{"compound": "amorphous In-Ga oxide (In:Ga = 2:1)", "system": "In atom (bonded to 6 O; 2.73 Å from the defect) at interstitial H (charge -1; as a hydroxyl; nearest metals In at 2.5 Å, In at 2.6 Å, In at 2.7 Å, Ga at 2.8 Å and Ga at 3.1 Å)", "method": "HSE06 on r²SCAN geometries", "remark": "such values missed their lab check, which had only other elements; a learned potential made the glass; metals trap two of the electrons, and in HSE06 such forms are almost never as stable as charge +1; includes a lasting rearrangement of the glass", "¹¹⁵In C_Q [MHz]": 210}